Calculated properties

compound; system; functional; remark; energy relative to the AcB CbA stacking [meV per unit cell]; van der Waals gap (distance between facing atomic planes) [Å]
a bilayer of BiTeBr (Te-Bi-Br from the bottom) on BiTeBr (Br-Bi-Te from the bottom) midway between AcB CbA and AcB AcB stacking; sites lettered from the bottom, anions in capitals; DFT-LDA; not checked against measurements; 12.13; 3.133
bilayer of BiTeCl (Te-Bi-Cl from the bottom) on BiTeCl (Cl-Bi-Te from the bottom) midway between AcB CbA and AcB AcB stacking; sites lettered from the bottom, anions in capitals; rev-vdW-DF2; "not checked against measurements; sensitive to the choice of valence shells"; 14.74; 3.340